{"formula": "wurtzite cadmium monosulfide", "case": "carbon-for-cadmium substitution (CCd)", "xc": "r2SCAN+rVV10", "nearest-neighbour C–S distance, charge state +2 [Å]": 1.72, "distance of the C atom from the lattice site, charge +2 [Å]": 0.96, "nearest-neighbour C–S distance, charge state +1 [Å]": 1.76, "distance of the C atom from the lattice site, charge +1 [Å]": 0.87, "nearest-neighbour C–S distance, charge state 0 [Å]": 1.76, "distance of the C atom from the lattice site, charge 0 [Å]": 0.94}